Computed values

formula	symmetry	system	method	mean density of states in a window of roughly ±0.4 eV centred on E_F [states/eV per atom]
tetragonal Hf₂TiSi₂	P4/mbm	neutral Ti-site vacancy (V_Ti), 30-atom cell	rev-vdW-DF2	0.723